First-principles data

Calculations on Ta$_{7}$Mo (I4/mmm, no. 139) with PET-OMat-S (machine-learned potential) (remark: without LO-TO splitting) yield a top zone-centre optical mode of 180 1/cm.
With MACE-MPA-0 (machine-learned potential), we obtain for trigonal La1 O6 Sb1 Sn1 (P-31m, no. 162) a S-wave velocity of the polycrystalline material of 2.755 km s⁻¹ and a θ$_{D}$ from the mean sound velocity of 372.9 K.
With MN12-SX, we obtain for Be$_{3}$Hg$_{3}$SeTe$_{5}$ (P3m1, no. 156) (-1% uniaxial strain parallel to [0001]) a calculated band gap of 0.5 eV.
With optB88-vdW, we obtain for Ca2TaPt4Si3 (P-4m2) an atomic volume of 18 A^3/atom.
With HSE06, we obtain for Al$_{4}$SnSiTe$_{2}$ (I$\bar{4}$, no. 82) an atomic volume of 28 A^3/atom.
Calculations on Zr$_{2}$Ti$_{2}$Zn (Cmmm, no. 65) with LDA (remark: doubtful: it includes the strain energy of another functional's geometry) yield an E$_{form}$ of 0.0 eV per atom.
Calculations on PtVGeSi (P4mm, no. 99) (constrained to the PtNiGeSi lattice) with HSE06 yield a calculated band gap of 0.0 eV.
Calculations on SrHfTeO$_{6}$ (P312, no. 149) with r2SCAN yield a calculated smallest valence-to-conduction band gap at the same k-point of 3.628 eV.
Calculations on FePt$_{3}$Pd$_{3}$ (Cm, no. 8) (constrained to the FeCo$_{3}$Pd$_{3}$ lattice) with PBEsol yield a calculated band gap of 0.0 eV.
Calculations on MnGeS4 (C2/m) with HSE06 (remark: doubtful) yield a calculated band gap of 0.2 eV.
Calculations on CrPt$_{2}$In (P4/mmm, no. 123) (+1.2% biaxial strain parallel to (001)) with MACE-MPA-0 (machine-learned potential) yield an atomic volume of 17 A^3/atom.
Calculations on Cu$_{2}$Zn$_{2}$SSe$_{3}$ (Cmmm, no. 65) with r²SCAN-L (remark: doubtful: it includes the strain energy of another functional's geometry) yield an E$_{form}$ of -0.3 eV per atom.
Calculations on CaBi$_{2}$NbO$_{6}$ (R3, no. 146) with PBEsol yield a reflectance at 589 nm of 17.00 %, an index of refraction at 589 nm of 2.304, an Im(ñ) at 589 nm of 0.434, an index of refraction at 193 nm of 1.817 and an Im(ñ) at 193 nm of 1.807.
With PET-OMat-S (machine-learned potential), we obtain for CoWAs2 (P63/mmc) an atomic volume of 15 A^3/atom.
With r2SCAN, we obtain for SnSb (Pmna, no. 53) a unit-cell parameter a of 5.887 Å, a cell length b of 24.39 Å, a c-axis lattice parameter of 3.166 Å, a crystallographic density D$_{x}$ of 7.029 g/cm^3 and a ⟨d$_{NN}$⟩ of 3.079 Å. Experimentally, SnSb (phase not stated) has a density of 6.94 g/cm³.
Calculations on C$_{4}$H$_{11}$NO$_{2}$S (Pmn2$_{1}$, no. 31) (+1.12% shear, axes [100] and [001]) with r²SCAN+D3(BJ) yield a harmonic mean of the directional hole effective masses of 1.479 m_e, an energy difference ΔE with respect to the unstrained lattice of 0.046 meV per atom and a σ$_{shear}$ of 0.167 GPa.
With r2SCAN, we obtain for BaLa$_{2}$Ir (R$\bar{3}$m, no. 166) (-1% biaxial strain parallel to (0001)) an atomic volume of 41 A^3/atom.
Calculations on C$_{8}$H$_{2}$Cl$_{4}$O$_{4}$ (C2/m, no. 12) (constrained to the C$_{8}$H$_{2}$Br$_{4}$O$_{4}$ lattice) with HSE06+D3(BJ) yield a calculated band gap of 4.6 eV.
With r²SCAN+D3(BJ), we obtain for TaFeTe$_{2}$ (P3m1, no. 156) (all spins aligned parallel) a near-Fermi-level density of states (DOS, window half-width ≈ 0.4 eV) of 0.346 states/eV per atom, a spin polarisation in the vicinity of the Fermi level of -74.99 % and a largest single-site spin moment (m$_{max}$) of 1.390 μB.
With r2SCAN, we obtain for Mg8Al (I4/mmm) (remark: without LO-TO splitting) a top zone-centre optical mode of 254 1/cm.
Calculations on RhRu$_{4}$Ni$_{3}$ (P2/m, no. 10) with r²SCAN+rVV10 yield an atomic volume of 12 A^3/atom.
Calculations on MgZn3Se2Te2 (Cmmm) (on the lattice of MgCd3Se2Te2) with BEEF-vdW yield a reflectance at 589 nm of 46.16 %, an index of refraction at 589 nm of 4.224, an Im(ñ) at 589 nm of 2.022, an index of refraction at 193 nm of 1.272 and an Im(ñ) at 193 nm of 1.753.
Calculations on MgPd$_{5}$Ag$_{2}$ (I4/mmm, no. 139) with r2SCAN yield an atomic volume of 16 A^3/atom.
With MS2, we obtain for MgGa2Se2S2 (C2) a CBM effective mass of 0.21 m_e.